When BaTa8O14 (Pbam) is calculated with perturbation theory (r²SCAN), the high-frequency dielectric constant ε∞ used in the AMSET calculation is 8.7.
We ran PBEsol, with the gap widened to HSE06's on Cs2RbErO3 (C2/m) (remark: 4f levels left out) and found that its electronic dielectric constant with a scissor shift to the HSE06 band gap is 3.0 and its total (electronic + ionic) dielectric constant with the gap shifted to that of HSE06 is 14.0.
When BeRh2O4 (Pnma) is calculated with hybrid DFT (HSE06), the calculated direct band gap is 2.94 eV, the calculated E_gap with SO coupling is 2.84 eV, the mass density is 6.94 g/cm³ and the energy above the convex hull of competing phases is -50 meV atom⁻¹.
When AgGa2AsSe2 (I-4m2) is calculated with AMSET without the carriers' screening of phonons (r²SCAN's bands fitted to HSE06's, with spin-orbit coupling), the ratio of POP to total scattering rate for electrons in the pristine crystal at T = 600 K is 95 %, the n-type power factor anisotropy at 600 K (AMSET, best-axis peak over worst-axis value at the same doping) is 1.4, the n-type PF_max at 600 K (AMSET, best axis) is 7.9 μW/(cm K²), the electrical conductivity σ calculated with AMSET for 10¹⁹ cm⁻³ electron doping at 600 K is 401 S/cm and the electron drift mobility μ computed using AMSET at a carrier density of 10¹⁹ cm⁻³ and 600 K is 250 cm²/Vs.
We ran r²SCAN+rVV10 on SrGdBi (P4/nmm) and found that its mass density is 7.29 g/cm³, its energy above the convex hull of competing phases is 10 meV atom⁻¹, its cohesion energy is 3.82 eV atom⁻¹ and its density of states at the Fermi level is 0.54 per eV per atom.
We ran DFT (r2SCAN) on Sc4Se3S2 (C2/m) and found that its formation energy is -2.0 eV atom⁻¹.
When SrMg2P2 (P-3m1) is calculated with DFT (r2SCAN), the formation energy is -1.2 eV atom⁻¹.
We ran linear response in r²SCAN on MgTi3N4 (Cmmm) and found that its electron-phonon interaction constant λ is 0.608.